DFT results

Compound, System, Functional, Remark, Result
"initially bare RuAl(110), after adsorbing 12.0 S per nm²", 1.00 nm² cell, r²SCAN+rVV10, "a rebuilt layer, which a real surface needn't reach; from a provisional projection; r2SCAN+rVV10's magnetism here may be an artefact", "mean ICOHP of the intact Al–Ru back bonds before modification, for surface Al bonded to 1 S of the added atoms -1.89 eV; ICOHP_avg,after of retained Al–Ru back bonds for surface Al coordinated by 1 added S -1.68 eV"
clean Ru(0001) surface after uptake of 15.9 S atoms/nm², in-plane supercell area: 0.76 nm2, r²SCAN+rVV10, "a rebuilt layer, which a real surface needn't reach; from a provisional projection", "initial-state average ICOHP of the back bonds to Ru left unbroken, for surface Ru that gains 1 added S neighbors -1.44 eV; mean ICOHP of the intact Ru–Ru back bonds after modification, for surface Ru bonded to 1 added S -1.40 eV"